Calculated properties

Li2PbMgP2O8 in P-3 (+0.8% uniaxial strain along [11-20]) was studied in PBE, where its ⟨ε$_⊥$⟩ equals -0.226 %.
Within PBEsol, In2GaAlSe6 in R3 (+0.75% uniaxial strain along [0001]) is found to have a ⟨ε$_⊥$⟩ of -0.186 %.
PtSeTe in P3m1 (-1% uniaxial strain along [1-100]) was studied in r2SCAN+D3(BJ), where its ⟨ε$_⊥$⟩ equals 0.427 %.
Within rVV10, Mo3CrS4Se4 in P3m1 (-0.8% uniaxial strain along [11-20]) is found to have a ⟨ε$_⊥$⟩ of 0.178 %.
HgZnSe2 in P3m1 (-2.4% uniaxial strain along [1-100]) was studied in PBEsol, where its ⟨ε$_⊥$⟩ equals 0.798 %.
tetragonal Fe$_6$PtAu in P4/mmm (-0.75% uniaxial strain along [110]) was studied in PBEsol, where its ⟨ε$_⊥$⟩ equals 0.255 %.
hexagonal SrAgAs in P6$_3$/mmc (+1.2% uniaxial strain along [1-100]) was studied in LDA, where its ⟨ε$_⊥$⟩ equals -0.369 %.
tetragonal La$_2$MnCoSi$_2$ in P-4m2 (+3.6% uniaxial strain along [110]) was studied in PBEsol (remark: doubtful), where its ⟨ε$_⊥$⟩ equals -0.899 %.
trigonal Hg$_3$STe$_2$ in P3m1 (+1.5% uniaxial strain along [0001]) was studied in PBEsol, where its ⟨ε$_⊥$⟩ equals -0.472 %.
tetragonal Ba$_2$MnNiO$_6$ in P4/mmm (-0.5% uniaxial strain along [110]) was studied in PBE, where its ⟨ε$_⊥$⟩ equals 0.180 %.
hexagonal ZnSnN$_2$ in P-6m2 (+1% uniaxial strain along [1-100]) was studied in PBEsol, where its ⟨ε$_⊥$⟩ equals -0.361 %.
Within LDA, CoAuAl3 in P3m1 (+2% uniaxial strain along [0001]) is found to have a ⟨ε$_⊥$⟩ of -0.480 %.
trigonal ordered In$_{0.5}$Ga$_{0.5}$Sb in P3m1 (-1.5% uniaxial strain along [0001]) was studied in PBEsol, where its ⟨ε$_⊥$⟩ equals 0.321 %.
Within PBEsol, trigonal TiCr$_3$Al$_2$C$_2$ in P3m1 (+3% uniaxial strain along [11-20]) is found to have a ⟨ε$_⊥$⟩ of -0.633 %.
Within PBE, hexagonal NbAl$_5$ in P6$_3$22 (-1.6% uniaxial strain along [0001]) is found to have a ⟨ε$_⊥$⟩ of 0.613 %.
Within PBE, rhombohedral Mg$_2$TiSiO$_6$ in R3 (+2% uniaxial strain along [0001]) is found to have a ⟨ε$_⊥$⟩ of -0.297 %.
Within r2SCAN, ferroelectric LiNbO$_3$ (-2% uniaxial strain along [1-100]) is found to have a ⟨ε$_⊥$⟩ of 0.473 %.
rhombohedral Zr$_4$MoC$_5$ in R-3m (+2.4% uniaxial strain along [0001]) was studied in r2SCAN, where its ⟨ε$_⊥$⟩ equals -0.539 %.
trigonal Cd$_2$AsCl in P3m1 (-1% uniaxial strain along [0001]) was studied in PBEsol, where its ⟨ε$_⊥$⟩ equals 0.172 %.
tetragonal SnPbSeTe in P4/mmm (+1.5% uniaxial strain along [001]) was studied in r2SCAN, where its ⟨ε$_⊥$⟩ equals -0.104 %.
NiAs-type PtSn in P6$_3$/mmc (-2% uniaxial strain along [1-100]) was studied in PBEsol, where its ⟨ε$_⊥$⟩ equals 0.782 %.
Within PBEsol, trigonal In$_2$GaSbAs$_2$ in P3m1 (+0.8% uniaxial strain along [0001]) is found to have a ⟨ε$_⊥$⟩ of -0.201 %.
wurtzite CuI in P63mc (+1% uniaxial strain along [0001]) was studied in PBE, where its ⟨ε$_⊥$⟩ equals -0.253 %.
trigonal ScGe$_2$SbTe$_5$ in P3m1 (-1% uniaxial strain along [11-20]) was studied in rev-vdW-DF2, where its ⟨ε$_⊥$⟩ equals 0.279 %.
hexagonal BaAgAs in P6$_3$/mmc (+1.5% uniaxial strain along [0001]) was studied in PBE, where its ⟨ε$_⊥$⟩ equals -0.245 %.
hexagonal CdTe in P6$_4$22 (-2% uniaxial strain along [0001]) was studied in PBEsol, where its ⟨ε$_⊥$⟩ equals 0.988 %.
Within PBE, Al4ZrC4 in P-3m1 (-2% uniaxial strain along [1-100]) is found to have a ⟨ε$_⊥$⟩ of 0.468 %.
Within r2SCAN, tetragonal BaMoS$_4$ in I4$_1$/a (-1% uniaxial strain along [001]) is found to have a ⟨ε$_⊥$⟩ of 0.340 %.
Within r2SCAN, trigonal ZrTa$_2$C$_3$ in P-3m1 (+0.8% uniaxial strain along [0001]) is found to have a ⟨ε$_⊥$⟩ of -0.194 %.
trigonal AgCu$_5$Cl$_6$ in P3m1 (-0.75% uniaxial strain along [11-20]) was studied in LDA, where its ⟨ε$_⊥$⟩ equals 0.299 %.
Within PBE, monoclinic WO$_3$ in P2$_1$/c (-1.6% uniaxial strain along [001]) (remark: doubtful: the cells may differ in a second way, such as a distortion that only some of them made, so their differences needn't come from the stated change) is found to have a ⟨ε$_⊥$⟩ of 0.327 %.
Within LDA, hexagonal CoAg in P-6m2 (-3.6% uniaxial strain along [11-20]) is found to have a ⟨ε$_⊥$⟩ of 1.247 %.